Simulation summary

monoclinic Mg2 Pt4 Zn3 (C2/m, no. 12) | r2SCAN meta-GGA | Pt 5d electron count per atom (filled states): 9.4 | barycentre of the filled part of the Pt 5d band referenced to the Fermi energy: -3.24 eV | Zn 3d electron count per atom (filled states): 10 | barycentre of the filled part of the Zn 3d band referenced to the Fermi energy: -7.39 eV
tetragonal Ca1 Ce1 O2 Te1 (I4mm, no. 107) | r2SCAN meta-GGA | conduction-band effective mass: 15.00 m₀
orthorhombic Fe5 Gd1 P3 (Pnma, no. 62) | r2SCAN meta-GGA | barycentre of the filled part of the P 3p band referenced to the Fermi energy: -5.04 eV
tetragonal La1 Mg2 Ru1 Sr1 (P4/mmm, no. 123) | r2SCAN meta-GGA | C11: 76.4 GPa | C12: 10.2 GPa | C13: 21.2 GPa | C33: 136 GPa | C44: 16.4 GPa | C66: 9.3 GPa
hexagonal Ba1 Bi1 Pd1 (P6_3/mmc, no. 194) | r²SCAN+rVV10 | N(E_F) including spin-orbit coupling: 0.79 per eV per atom
Fe9Rh7 (Pm-3m) | r2SCAN meta-GGA | 400–700 nm absorption cross section per volume of a sphere in water in the small-particle limit: 10 μm²/μm³ | 700–1350 nm absorption cross section per volume of a sphere in water in the small-particle limit: 5.0 μm²/μm³
CaGa2Bi2 (R-3m) | r²SCAN+rVV10 | Fermi-level density of states: 0.052 per eV per atom
monoclinic Ag1 Ba3 O1 (C2/m, no. 12) | r²SCAN+rVV10 | closest Ba–O contact distance: 2.50 Å | closest Ba–Ag contact distance: 3.36 Å
Au2ZnIn (Pmmn) | r2SCAN meta-GGA | Fermi-level density of states: 0.32 per eV per atom
LiTl2SbS4 (I-4) | r²SCAN+rVV10 | effective mass of holes in the a–b plane: 0.73 m₀ | m_h* along c: 0.85 m₀
monoclinic Br4 Ca1 Yb1 (C2/m, no. 12) | r²SCAN+rVV10 | energy above the convex hull: 1 meV per atom | cohesive energy per atom: 3.97 eV atom⁻¹ | mass density: 4.64 g cm⁻³ | formation energy per atom including spin-orbit coupling: -2.216 eV atom⁻¹
trigonal Ag1 I2 Li1 (P3m1, no. 156) | r²SCAN+rVV10 | mean Bader charge on lithium atoms: 0.89 e | mean Bader charge on silver atoms: 0.34 e | mean Bader charge on iodine atoms: -0.61 e
monoclinic F4 K1 Mn1 (P2_1/c, no. 14) | r²SCAN+U | hole eff. mass (b direction): 2.6 m₀ | m_h* along c: 2.8 m₀
Cs3Ce2ScS6 (C2/m) | r²SCAN+rVV10 | volume per atom: 29.5 A^3/atom
monoclinic Au1 Pt1 Sb2 Sr1 (P2_1/m, no. 11) | r2SCAN meta-GGA | Pt 5d electron count per atom (filled states): 9.1 | barycentre of the filled part of the Pt 5d band referenced to the Fermi energy: -3.81 eV | Au 5d electron count per atom (filled states): 9.7 | barycentre of the filled part of the Au 5d band referenced to the Fermi energy: -4.78 eV | Sb 5s electron count per atom (filled states): 1.8 | barycentre of the filled part of the Sb 5s band referenced to the Fermi energy: -9.73 eV
monoclinic Co1 Na2 O6 Pt2 (C2/m, no. 12) | r²SCAN+U shifted to the HSE06 gap | long-wavelength index of refraction: 2.21 | ε_inf: 4.88 | refractive index n (λ = 589 nm): 2.31 | birefringence in the long-wavelength limit: 0.326 | birefringence Δn at 589 nm: 0.380 | ν_d: 16
YInGaSn (Pmmm), 119Sn Mössbauer spectrum | r2SCAN meta-GGA | isomer shift at Sn nuclei (CaSnO3 or SnO2 standard): 2.18 mm/s | nuclear quadrupole splitting of Sn: -1.23 mm/s | EFG V_zz (Sn): 14.9 ×10²¹ V/m² | asymmetry parameter of the electric field gradient at Sn: 0.02
La3AgGeS7 (P63) | r2SCAN meta-GGA | effective mass of holes in the a–b plane: 1.3 m₀ | m_h* along c: 4.7 m₀
skutterudite Ge3Ir2Se3 | r2SCAN meta-GGA | energy spacing of the two uppermost valence bands: 0.82 eV
monoclinic Ca1 Cl6 Pa1 (C2/m, no. 12) | r²SCAN+rVV10 | magnetization M: 0.12 Bohr magnetons per atom
monoclinic Bi1 Ho2 Rb3 S6 (C2/m, no. 12) | r²SCAN+rVV10 (remark: 4f levels left out) | energy above the convex hull: 0.0 meV per atom | mass density: 5.03 g cm⁻³
tetragonal Al2 Au1 Nb1 (P4/mmm, no. 123) | r2SCAN meta-GGA | C11: 249 GPa | C12: 128 GPa | C13: 104 GPa | C33: 231 GPa | C44: 71.9 GPa | C66: 113 GPa
hexagonal B1 Co3 Fe1 Y1 (P6/mmm, no. 191) | r2SCAN meta-GGA | B 2p electron count per atom (filled states): 2.8 | barycentre of the filled part of the B 2p band referenced to the Fermi energy: -4.11 eV
rhombohedral Ba3 Mg1 S6 U1 (R-3c, no. 167) | HSE06 hybrid DFT | calculated E_g (direct): 2.46 eV